DFT results

## cubic Sc$_{2}$IrCo [Fm$\bar{3}$m, cubic], neutral V$_{\mathrm{Sc}}$, 32 atoms per supercell
r2SCAN+rVV10 results
remark: doubtful
total magnetic moment per cell: 4.653 Bohr magnetons

## hexagonal Ca$_{3}$SiO$_{5}$ [P6$_{3}$mc, hexagonal], neutral V$_{\mathrm{Si}}$, 36 atoms per supercell
GGA-PBEsol results
remark: doubtful: two programs disagree under PBEsol
total magnetic moment per cell: 2 Bohr magnetons

## triclinic NaLaS$_{2}$O$_{8}$ [P$\bar{1}$, triclinic], Eu$_{\mathrm{La}}$, 1-in-4 replacement
GGA-PBEsol results
total magnetic moment per cell: 6 Bohr magnetons
largest on-site spin moment: 6.158 Bohr magnetons

## Mg2CdZnTe4 [I-42m], neutral Zn vacancy, 32-atom cell
r²SCAN results
remark: doubtful
total magnetic moment per cell: 0.476 Bohr magnetons
largest on-site spin moment: 0.100 Bohr magnetons

## hexagonal Sr$_{3}$MnN$_{3}$ [P6$_{3}$/m, hexagonal], P$_{\mathrm{N}}$, 1-in-12 replacement
HSE results
total magnetic moment per cell: 6 Bohr magnetons
largest on-site spin moment: 1.998 Bohr magnetons

## Rb6Ag3Cr3Se2Cl16 [P1], middle pair
r²SCAN results
remark: doubtful: the run may have ended in a false, metastable or unconverged electronic or spin state
total magnetic moment per cell: 9 Bohr magnetons
defect–defect interaction energy (negative if attractive): -0.407 eV

## Rb2MgMnF6 [Fm-3m], In substituting for Mg, 1 in 4
vdW-DF results
total magnetic moment per cell: 19 Bohr magnetons
largest on-site spin moment: 4.629 Bohr magnetons

## tetragonal GeS$_{2}$ [P4$_{2}$/nmc, tetragonal], In$_{\mathrm{Ge}}$, 1-in-18 replacement
rVV10 results
remark: doubtful
total magnetic moment per cell: 0.996 Bohr magnetons

## monoclinic ordered Sc$_{1.5}$Al$_{1.5}$NO$_{3}$ [C2/m, monoclinic], Mn$_{\mathrm{Sc}}$ (4-fold site), 1-in-6 replacement
GGA-PBEsol results
total magnetic moment per cell: 4 Bohr magnetons
largest on-site spin moment: 3.183 Bohr magnetons

## alpha-Cu$_{3}$V$_{2}$O$_{8}$, Mo$_{\mathrm{V}}$, 1-in-4 replacement
r²SCAN results
total magnetic moment per cell: 5 Bohr magnetons
largest on-site spin moment: 0.637 Bohr magnetons

## monoclinic ordered Mg$_{0.5}$Cd$_{0.5}$Se$_{0.625}$Te$_{0.375}$ [Pm, monoclinic], In$_{\mathrm{Mg}}$ (site 2 of 4), 1-in-8 replacement
HSE results
remark: doubtful
total magnetic moment per cell: 0.000 Bohr magnetons
largest on-site spin moment: 0.000 Bohr magnetons

## tetragonal PbO [P4/nmm, tetragonal], Re$_{\mathrm{Pb}}$, 1-in-16 replacement
HISS results
total magnetic moment per cell: 3 Bohr magnetons
largest on-site spin moment: 1.444 Bohr magnetons